Computed values

Task: estimate the r2SCAN+rVV10 result for the reaction Al-N + CH3OH → Al-OCH3 + H-N of one molecule with one Al-N bond in amorphous AlN (at one 1.9 Å bond picked for a low transition state, with the attacked Al bonded to 4 N, and the leaving N to 5 Al at angles of 85°, 96°, 104° and 133° to the bond) (remark: this method missed its lab check on reaction energies; a learned potential made the glass; other bonds change too; the search is unsure in glasses with a metal; the attacked bond doesn't fully break).
Answer: reaction energy (from the free gas and the empty glass, negative if favourable) 2.64 eV

Q: What does rev-vdW-DF2 give for the band of the Si-Al stretch of Al bonded to two Al, C, N and Si (one mode per cell) at the reacting site after the step SiMe3* → SiMe2* + Me* (earlier: SiMe3(NMe2) dissociates at its bond to NMe2) on clean (111) surface of aluminum (cell area 1.1 nm²) (remark: such values missed their lab check in r2SCAN+rVV10; the product may have lower forms)?
A: The harmonic wavenumber is 362 cm-1.

Task: estimate the RPBE//r2SCAN+rVV10 result for the reaction Si3H8(g) → Si2H5* + SiH3* (dissociative adsorption; Si2H5 goes to the Si adatom and SiH3 to the Si rest atom) at an adatom and the nearest rest atom (bare Si and bare Si) on clean Si(111) 2×2 adatom structure (1.54 nm² supercell) (remark: r2SCAN+rVV10 missed its lab check on barriers).
Answer: activation barrier (from the adsorbed state) 0.37 eV, transition-state energy (relative to the separated reactants) 0.60 eV, reverse barrier 2.01 eV and overall barrier (largest rise from any state to a later one) 0.60 eV

Q: What does r2SCAN molecular dynamics give for one impact of a neutral 50 eV Ar atom on α-quartz SiO2(0001) with 9.7 geminal silanols per nm², after 9.7 exchanges per nm² of OH for F (incident along the normal, on a line that passes 1.19 Å from F 1.3 Å above the top and 1.39 Å from Si at the top, slab at 0 K, depths below the host's highest atom, negative above it) (remark: one trajectory, not a mean)?
A: The depth of the projectile (at 0.8 fs) is -4.33 Å, the depth of the projectile (at 5 fs) is -3.68 Å, the depth of the projectile (at 9.2 fs) is -3.03 Å, the depth of the projectile (at 13.5 fs) is -2.38 Å, the depth of the projectile (at 18.2 fs) is -1.75 Å and the depth of the projectile (at 23.2 fs) is -1.13 Å.

Q: What does HSE06 on r2SCAN geometries give for an In atom (neighbours O at 2.11, 2.12, 2.19, 2.19 and 2.30 Å; nearest metal Zn at 3.09 Å; 4.18 Å from the defect) at an O vacancy with one H 2.7 Å away (charge 0; as H on metal; the missing O was bonded to 1 In, 1 Ga and 1 Zn; the metals nearest to the vacant site are In at 2.0 Å, Zn at 2.1 Å, Zn at 2.3 Å, Zn at 3.1 Å and In at 3.2 Å) in InGaZnO₄ (amorphous) (remark: not checked against measurements; a learned potential made the glass; the structure isn't a minimum in HSE06; it may ionize in a larger cell; this method's Ga and In couplings were 30 to 70% too small in two measured radicals; the isotropic part lacks core polarization; this form is never the stable one in HSE06)?
A: The isotropic ¹¹⁵In hyperfine coupling is 111 MHz, the principal ¹¹⁵In hyperfine value (smallest in size) is 110 MHz, the principal ¹¹⁵In hyperfine value (middle in size) is 110 MHz and the principal ¹¹⁵In hyperfine value (largest in size) is 113 MHz.

Q: What does HSE give for beryllium on the aluminum site in alpha-aluminum oxide in R-3c (N↑ − N↓ equivalent to 2 μB at q = +1 and 1 μB at q = 0) (remark: from an extrapolated curve; such values missed their lab check)?
A: The relaxation energy (charge +1, from the geometry of charge 0) is 1.18 eV and the Huang Rhys factor (charge +1, from the geometry of charge 0) is 17.

Task: estimate the DLPNO-CCSD(T)/CBS//B3LYP-D4 plus ωB97M-V/SMD solvation result for the HF + Si(OH)₃(CH₂F) reaction yielding CH₃F + SiF(OH)₃ in water (in pure water, 1 M undissociated molecules, continuum solvation only) (remark: checked against only a few measurements; the continuum hydrates HF too weakly).
Answer: Gibbs energy of reaction at 25 °C -159.1 kJ/mol

Task: estimate the rev-vdW-DF2 result for CH₃CH(CH₃)NCH(ads) on the mixed Ni–Si termination of NiSi(010) (unit cell edges b < a < c).
Answer: net Bader charge on the adsorbate -0.99 e, work function change on adsorption (one adsorbate per 1.16 nm²) -0.89 eV and highest harmonic wavenumber of the adsorbate 3022 cm-1